PBEsol on r2SCAN+rVV10 geometries run on freestanding (-111)-oriented monoclinic Hf0.5Zr0.5O2 (P21/c) thin film with a thickness of 6 cation layers, Hf and Zr in alternate planes, bare, doped with 2 In for Hf and 1 O vacancy per 44 Å² cell, dopants in the outermost cation layer (remark: the same calculation in r2SCAN+rVV10 missed its lab check) finished: segregation energy from the film's middle (negative if favorable) = -0.890 eV per In
r2SCAN+rVV10 run on a free-standing (100) film of 6 cation layers cut from polar orthorhombic (Pca21) ZrO2, polar axis c, 1×2 cell, bare, doped with 2 In for Zr and 1 O vacancy per 51 Å² cell, dopants in the outermost cation layer (remark: this method missed its lab check; the doped film is only metastable; the doped film is only metastable with the dopants in the middle; includes a rearrangement of a face with the dopants in the middle) finished: segregation energy from the film's middle (negative if favorable) = -0.575 eV per In